First-principles data

[transition-state theory on PBEsol with r2SCAN+rVV10's prefactor] isolated Ru adatom on Cu(111) with 25% Al in the top layer (remark: not checked against measurements; functionals disagree on its spin; the added element's arrangement is assumed): per-path rate constant for hopping in the lowest-barrier direction at 25 °C = 6e+09 s⁻¹, per-path rate constant for hopping in the lowest-barrier direction at 100 °C = 1.9e+10 s⁻¹, per-path rate constant for hopping in the lowest-barrier direction at 250 °C = 7.3e+10 s⁻¹